Calculated properties

r2SCAN+rVV10 run on amorphous GeSe, reaction Ge-Ge + H2S → Ge-SH + H-Ge of one molecule with one Ge-Ge bond, at one 2.6 Å bond picked as typical, with the attacked Ge bonded to 3 Se and 1 Ge, and the leaving Ge to 2 Se and 1 Ge at angles of 94° and 103° to the bond, with the molecule beside it, before it reacts (remark: a learned potential made the glass; other bonds change too) finished: net atomic charge on the attacked Ge (Bader) = 0.65 e, leaving Ge Bader charge = 0.56 e, q_Bader(S of the molecule) = -0.22 e, atoms-in-molecules (AIM) net charge of the transferred hydrogen = 0.12 e
r2SCAN+rVV10 run on non-crystalline GeSe₂, reaction Ge-Se + H2 → Ge-H + H-Se of one molecule with one Ge-Se bond, at one 2.56 Å bond picked for a low transition state, with the attacked Ge bonded to 2 Se, and the leaving Se to 2 Ge at an angle of 111° to the bond, before the molecule comes (remark: a learned potential made the glass) finished: net atomic charge on the attacked Ge (Bader) = 0.72 e, leaving Se Bader charge = -0.56 e
r2SCAN+rVV10 run on non-crystalline GeO₂, reaction Ge-O + CH3OH → Ge-OCH3 + H-O of one molecule with one Ge-O bond, at one 1.76 Å bond picked as typical, with the attacked Ge bonded to 4 O, and the leaving O to 2 Ge at an angle of 116° to the bond, in the product (remark: a learned potential made the glass) finished: net atomic charge on the attacked Ge (Bader) = 2.48 e, leaving O Bader charge = -1.22 e, q_Bader(O of the molecule) = -1.18 e, atoms-in-molecules (AIM) net charge of the transferred hydrogen = 0.64 e